Simulation summary

Ga vacancy plus 3 H near the interface of Al2O3 on GaN(0001), 3.4 Å deep in GaN, interface 1, Ga-face (0001) GaN/Al2O3 / HISS (remark: one site in one model; includes a wider rearrangement of the stack; not checked against measurements) / binding energy of 3 H relative to free atoms (positive = bound), in charge state 0 before and after: 14.54 eV / E_bind (positive = bound) referenced to 3 H atoms in vacuum, EF = EC of GaN: 8.75 eV